Calculated properties

formula; functional; remark; result
InxAl1−xAs (x = 0.1875)/InxGa1−xAs (x = 0.5625), pseudomorphic on InP(001); HSE06+SOC; -; "electron barrier from the first layer into the second -0.782 eV; hole barrier from the first layer into the second -0.370 eV; calculated first layer's gap 1.753 eV; calculated second layer's gap 0.601 eV"
InAs/Al0.125Ga0.875As0.0625Sb0.9375, pseudomorphic on InAs(001); HSE06+SOC; -; "electron barrier from the first layer into the second 0.890 eV; hole barrier from the first layer into the second -0.494 eV; calculated first layer's gap 0.300 eV; calculated second layer's gap 0.695 eV"
HgxZn1−xTe (x = 0.0625)/InxGa1−xAs (x = 0.875), pseudomorphic on GaSb(110); HSE06+SOC; this method failed a lab check: barrier for electrons; electron barrier from the first layer into the second -1.505 eV
InxAl1−xP (x = 0.0625)/AlAs1−xPx (x = 0.5625), pseudomorphic on GaP(110); HSE06+SOC; -; "electron barrier from the first layer into the second -0.032 eV; hole barrier from the first layer into the second -0.303 eV; calculated first layer's gap 2.108 eV; calculated second layer's gap 1.773 eV"
MgS1−xTex (x = 0.625)/ZnSe1−xTex (x = 0.6875), pseudomorphic on GaSb(001); HSE06+SOC; -; "electron barrier from the first layer into the second -0.438 eV; hole barrier from the first layer into the second -0.632 eV; calculated first layer's gap 2.769 eV; calculated second layer's gap 1.699 eV"
InP/In0.875Al0.125As0.4375P0.5625, pseudomorphic on InP(001); HSE06+SOC; -; "electron barrier from the first layer into the second -0.033 eV; hole barrier from the first layer into the second -0.186 eV; calculated first layer's gap 1.384 eV; calculated second layer's gap 1.165 eV"
β-Al1.25In0.5Ga0.25O3/β-AlIn0.5Ga0.5O3 on β-Ga2O3(−201); a dielectric-dependent hybrid+SOC; -; "electron barrier from the first layer into the second -0.335 eV; calculated first layer's gap 5.586 eV; calculated second layer's gap 5.128 eV"
GaAs/In0.375Al0.625P0.9375Sb0.0625, pseudomorphic on GaAs(001); HSE06+SOC; -; "electron barrier from the first layer into the second 0.075 eV; hole barrier from the first layer into the second 0.537 eV; calculated first layer's gap 1.304 eV; calculated second layer's gap 1.917 eV"
KxNa1−xTaO3 (x = 0.5)/LaGaO3, pseudomorphic on K0.5Na0.5TaO3(001); a dielectric-dependent hybrid+SOC; this method failed a lab check: barrier for electrons; electron barrier from the first layer into the second 1.838 eV
GaAs1−xPx (x = 0.0625)/InxAl1−xAs (x = 0.0625), pseudomorphic on GaAs(001); HSE06+SOC; -; "electron barrier from the first layer into the second 0.085 eV; hole barrier from the first layer into the second 0.483 eV; calculated first layer's gap 1.354 eV; calculated second layer's gap 1.923 eV"
SrSnO3/YInO3, pseudomorphic on SrSnO3(001); a dielectric-dependent hybrid+SOC; this method failed a lab check: barrier for electrons; electron barrier from the first layer into the second 1.269 eV
ZnTe/CdS1−xTex (x = 0.125), pseudomorphic on ZnTe(001); HSE06+SOC; -; "electron barrier from the first layer into the second -1.232 eV; hole barrier from the first layer into the second 0.809 eV; calculated first layer's gap 1.989 eV; calculated second layer's gap 1.566 eV"
GaAs1−xPx (x = 0.4375)/GaAs, pseudomorphic on GaAs0.9375Sb0.0625(001); HSE06+SOC; -; "electron barrier from the first layer into the second -0.243 eV; hole barrier from the first layer into the second -0.112 eV; calculated first layer's gap 1.590 eV; calculated second layer's gap 1.235 eV"
InAs1−xSbx (x = 0.375)/GaSb, pseudomorphic on GaSb(001); HSE06+SOC; a layer has next to no gap; "electron barrier from the first layer into the second 0.735 eV; hole barrier from the first layer into the second -0.167 eV; calculated first layer's gap 0.022 eV; calculated second layer's gap 0.589 eV"
BaxCa1−xZrO3 (x = 0.5)/SrHfxTi1−xO3 (x = 0.5), pseudomorphic on SrHf0.5Ti0.5O3(001); a dielectric-dependent hybrid+SOC; this method failed a lab check: barrier for electrons; electron barrier from the first layer into the second -0.468 eV
AlxGa1−xN (x = 0.5625)/GaN, pseudomorphic on Al0.5625Ga0.4375N(0001); HSE06+SOC; -; "electron barrier from the first layer into the second -0.667 eV; calculated first layer's gap 4.469 eV; calculated second layer's gap 3.293 eV"
AgNbO3/BaxCa1−xTiO3 (x = 0.5), pseudomorphic on SrTiO3(001); a dielectric-dependent hybrid+SOC; this method failed a lab check: barrier for electrons; electron barrier from the first layer into the second 0.561 eV
In0.1875Al0.25Ga0.5625N/GaN, pseudomorphic on GaN(0001); HSE06+SOC; -; "electron barrier from the first layer into the second 0.218 eV; calculated first layer's gap 3.034 eV; calculated second layer's gap 3.223 eV"
La0.5Bi0.5ScO3/K0.5Na0.5NbO3 on La0.5Y0.5Al0.25Lu0.75O3(001); a dielectric-dependent hybrid+SOC; this method failed a lab check: barrier for electrons; electron barrier from the first layer into the second -1.663 eV
MgS0.8125Se0.1875/ZnSe on GaAs(001); HSE06+SOC; -; "electron barrier from the first layer into the second -0.482 eV; hole barrier from the first layer into the second -1.305 eV; calculated first layer's gap 4.106 eV; calculated second layer's gap 2.318 eV"
InAs/AlAs0.3125Sb0.6875 on AlAs0.3125Sb0.6875(110); HSE06+SOC; -; "electron barrier from the first layer into the second 1.168 eV; hole barrier from the first layer into the second -0.015 eV; calculated first layer's gap 0.348 eV; calculated second layer's gap 1.502 eV"
Ge/InxAl1−xP (x = 0.25), pseudomorphic on Ge(110); HSE06+SOC; this method failed a lab check: barrier for electrons; electron barrier from the first layer into the second -0.047 eV
MgTe/HgxMg1−xTe (x = 0.4375), pseudomorphic on CdTe(110); HSE06+SOC; -; "electron barrier from the first layer into the second -1.055 eV; hole barrier from the first layer into the second -0.543 eV; calculated first layer's gap 2.891 eV; calculated second layer's gap 1.293 eV"
Zn0.5625Cd0.0625Mg0.375S/ZnSe1−xTex (x = 0.1875), pseudomorphic on GaAs(110); HSE06+SOC; -; "electron barrier from the first layer into the second 0.011 eV; hole barrier from the first layer into the second -1.255 eV; calculated first layer's gap 3.264 eV; calculated second layer's gap 2.020 eV"
AlxGa1−xSb (x = 0.6875)/In0.125Al0.6875Ga0.1875Sb, pseudomorphic on GaSb(001); HSE06+SOC; -; "electron barrier from the first layer into the second -0.027 eV; hole barrier from the first layer into the second -0.043 eV; calculated first layer's gap 1.335 eV; calculated second layer's gap 1.266 eV"
β-AlGaO3/β-Al0.25Ga1.75O3 on β-Ga2O3(−201); a dielectric-dependent hybrid+SOC; -; "electron barrier from the first layer into the second -0.660 eV; calculated first layer's gap 6.054 eV; calculated second layer's gap 5.247 eV"
ZnSe1−xTex (x = 0.6875)/HgxZn1−xSe (x = 0.625), pseudomorphic on Cd0.125Mg0.875Se(110); HSE06+SOC; -; "electron barrier from the first layer into the second -1.547 eV; hole barrier from the first layer into the second 0.233 eV; calculated first layer's gap 1.850 eV; calculated second layer's gap 0.536 eV"
KNbO3/SrxPb1−xHfO3 (x = 0.5), pseudomorphic on Sr0.5Pb0.5HfO3(001); a dielectric-dependent hybrid+SOC; this method failed a lab check: barrier for electrons; electron barrier from the first layer into the second 2.042 eV
PbSnO3/SrZrxHf1−xO3 (x = 0.75), pseudomorphic on KTaO3(001); a dielectric-dependent hybrid+SOC; this method failed a lab check: barrier for electrons; electron barrier from the first layer into the second 1.863 eV
InxAl1−xP (x = 0.625)/InxGa1−xP (x = 0.5), pseudomorphic on GaAs(001); HSE06+SOC; -; "electron barrier from the first layer into the second -0.115 eV; hole barrier from the first layer into the second -0.130 eV; calculated first layer's gap 2.185 eV; calculated second layer's gap 1.940 eV"
ZnSe0.6875Te0.3125/Hg0.4375Zn0.5625S0.5625Se0.4375 on ZnSe0.6875Te0.3125(001); HSE06+SOC; -; "electron barrier from the first layer into the second -0.997 eV; hole barrier from the first layer into the second 0.460 eV; calculated first layer's gap 1.869 eV; calculated second layer's gap 1.333 eV"
MgS/Hg0.0625Zn0.1875Cd0.75S, pseudomorphic on GaAs(001); HSE06+SOC; -; "electron barrier from the first layer into the second -1.478 eV; hole barrier from the first layer into the second -0.967 eV; calculated first layer's gap 4.534 eV; calculated second layer's gap 2.089 eV"